First-principles data

1. TiV₃C₂As₂ (P3m1, no. 156): PBEsol E_f -0.73 eV per atom
2. Li₂Ag₅Cd₅ (P3m1, no. 156): r²SCAN+rVV10 E_f -0.13 eV per atom
3. Ba₂TiSnO₆ (Fm-3m, no. 225): HSE06 E_f -2.74 eV per atom
4. brown phase BaNd₂CuO₅: r2SCAN E_f -2.88 eV per atom
5. SmNiZn₂ (Cmcm, no. 63): r2SCAN E_f -0.42 eV per atom
6. ThZr₁₅O₃₂ (P1, no. 1): PBE0 E_f -3.62 eV per atom
7. wolframite-type ScTaO₄: PBE0 E_f -3.36 eV per atom
8. Ag₂BeSiSe₄ (Pc, no. 7): r2SCAN E_f -0.48 eV per atom
9. antiperovskite Ca₃AuN: r²SCAN+rVV10 E_f -0.85 eV per atom
10. MgTa₂Ru₃ (P4/mmm, no. 123): r2SCAN E_f -0.48 eV per atom
11. Fe2Te4O11 (P21/c): r²SCAN+U E_f -1.32 eV per atom
12. RbAuTe (Pmma, no. 51): r2SCAN E_f -0.80 eV per atom
13. Zr₃SnO₈ (Cmmm, no. 65): r2SCAN E_f -3.21 eV per atom
14. YNi₃Si₂ (C2/m, no. 12): r2SCAN E_f -0.77 eV per atom
15. LaGaTe₂ (Cmcm, no. 63): r²SCAN+rVV10 E_f -1.23 eV per atom
16. Sr₇RhRu₈F₄₈ (P1, no. 1): r²SCANh E_f -2.78 eV per atom
17. NaSr9Fe5Mo5O30 (I-4): r²SCAN+U E_f -2.50 eV per atom
18. Ba₃Nb₄O₁₂ (Im-3m, no. 229): r2SCAN E_f -3.11 eV per atom
19. SnMoO₄ (I4₁md, no. 109): r2SCAN E_f -1.92 eV per atom
20. CdAlPSe (R3m, no. 160): r2SCAN E_f -0.70 eV per atom
21. inverse spinel Zn₂SnO₄ (Imma, no. 74): HSE06 E_f -1.58 eV per atom
22. BaSiO₃ (P-1, no. 2): r2SCAN E_f -3.21 eV per atom; vs experiment: BaSiO3 (P212121): formation enthalpy = -1623.6 kJ/mol, or -3.3655 eV/atom (298 K)
23. NbCu₂ (Immm, no. 71): r2SCAN E_f 0.11 eV per atom
24. V4Cr5 (I4/mmm): r2SCAN E_f 0.06 eV per atom
25. LuBi₁₅Zr₁₆O₅₆ (R-3m, no. 166): r2SCAN E_f -2.63 eV per atom
26. Ta2W3 (I4/mmm): r2SCAN E_f -0.08 eV per atom
27. SiP₂O₇ (P6₃/m, no. 176): r²SCAN+rVV10 E_f -2.54 eV per atom
28. TiGeO₄ (Cmmm, no. 65): r²SCAN+rVV10 E_f -2.63 eV per atom
29. CaCd₂Sb₂ (P-3m1, no. 164): HSE06 E_f -0.56 eV per atom
30. Ho₈Cr₇MoO₃₂ (I222, no. 23): r2SCAN E_f -2.88 eV per atom
31. Mg₂MoO₅ (C2/m, no. 12): r2SCAN E_f -2.55 eV per atom
32. Gd₂HgO₄ (P-3m1, no. 164): r2SCAN E_f -2.81 eV per atom